TaSbF [P3m1]; PBE+D3(BJ); enthalpy of formation: -0.9 eV atom⁻¹
WRuO5 [I4mm], at a pressure of 6 GPa; PBEsol; mean density of states in a window of roughly ±0.2 eV centred on E_F: 0.587 states/eV per atom; spin polarization near E_F: -11.07 %; maximum atom-resolved spin moment: 0.288 μ_B
TaScSe2Te2 [P3m1], uniaxial strain ε = -2% along [11-20]; rev-vdW-DF2 (remark: doubtful: the k-mesh, or the interpolation on it, may be too coarse); mean density of states in a window of roughly ±0.2 eV centred on E_F: 0.637 states/eV per atom
HfF2I2 [Cmmm]; PET-OMAD-S+D3(BJ) (machine-learned potential) (remark: without LO-TO splitting); highest optical phonon frequency at Γ: 445 cm^-1